formula & case & theory & remark & E$_{opt}$(-1→0) above the valence-band top of monoclinic ZrO$_{2}$ [eV] & structural relaxation energy after vertical charging, q = -1 to q = 0 [eV] & mass-weighted atomic displacement on charge capture or emission, ΔQ (0/-1) [amu^½ Å] \\
\hline
H atom in an interstitial position near the boundary between monoclinic ZrO$_{2}$(001) and amorphous SiO$_{2}$ & in monoclinic ZrO$_{2}$, 4.7 Å from interface 1, bonded to 1 O in the +1 charge state and to 3 Zr in the -1 charge state & HSE06 & one site in one model; a metastable level; the H stays a proton, with its electrons on the stack's own atoms; this method missed its lab check; includes rebonding & 0.89 & 2.13 & 5.3 \\